Calculated properties

According to MACE-MPA-0 (machine-learned potential), PbAl2HfO6 (R32) has a lowest Γ-point phonon frequency excluding acoustic modes (imaginary reported as negative) of -219.8 cm^-1.
At the PBEsol level, rhombohedral C2SiTi (No. 160) (-1.5% biaxial strain in the (0001) plane) shows a lowest Γ-point phonon frequency excluding acoustic modes (imaginary reported as negative) of 155.4 cm^-1.
According to PBEsol, GaN has a lowest Γ-point phonon frequency excluding acoustic modes (imaginary reported as negative) of 136.5 cm^-1.
According to PET-OMat-S+D3(BJ) (machine-learned potential), rhombohedral MoS2 (at 1.5 GPa) has a lowest Γ-point phonon frequency excluding acoustic modes (imaginary reported as negative) of 286.6 cm^-1.
According to revPBE, trigonal GeSi3 (No. 156) (at 2 GPa) has a lowest Γ-point phonon frequency excluding acoustic modes (imaginary reported as negative) of 84.82 cm^-1.
At the CHGNet 0.3.0 (machine-learned potential) level, orthorhombic Nb2O5 (No. 59) shows a lowest Γ-point phonon frequency excluding acoustic modes (imaginary reported as negative) of 28.46 cm^-1.
At the BLYP level, hexagonal Co2OS (No. 187) (at 5 GPa) shows a lowest Γ-point phonon frequency excluding acoustic modes (imaginary reported as negative) of 137.3 cm^-1.
At the PET-OMat-S (machine-learned potential) level, orthorhombic AlO6Sb2Ti (No. 25) shows a lowest Γ-point phonon frequency excluding acoustic modes (imaginary reported as negative) of -103.8 cm^-1.
At the PBEsol level, MgSnN2 (R3m) (+3% biaxial strain in the (11-20) plane, other dimensions held) shows a lowest Γ-point phonon frequency excluding acoustic modes (imaginary reported as negative) of 121.7 cm^-1.
According to MACE-MPA-0 (machine-learned potential), hexagonal Cu2GaInNi2 (No. 187) has a lowest Γ-point phonon frequency excluding acoustic modes (imaginary reported as negative) of -54.75 cm^-1.
At the MACE-MPA-0 (machine-learned potential) level, c-N4Zr3 (No. 220) shows a lowest Γ-point phonon frequency excluding acoustic modes (imaginary reported as negative) of 116.3 cm^-1.
According to r2SCAN+rVV10, P-AuBr has a lowest Γ-point phonon frequency excluding acoustic modes (imaginary reported as negative) of 21.68 cm^-1.
At the SevenNet-0 (machine-learned potential) level, tetragonal BInP2 (No. 115) shows a lowest Γ-point phonon frequency excluding acoustic modes (imaginary reported as negative) of 133.1 cm^-1.
At the PET-OMat-S (machine-learned potential) level, RuCoAl2 (Fm-3m) (-2.4% uniaxial strain along [111], other dimensions held) shows a lowest Γ-point phonon frequency excluding acoustic modes (imaginary reported as negative) of 216.2 cm^-1.
According to PBE, trigonal LaO3Sc (No. 156) has a lowest Γ-point phonon frequency excluding acoustic modes (imaginary reported as negative) of 124.5 cm^-1.
At the LDA level, trigonal C2Na2Pd (No. 164) (+2.4% biaxial strain in the (0001) plane) shows a lowest Γ-point phonon frequency excluding acoustic modes (imaginary reported as negative) of 84.74 cm^-1.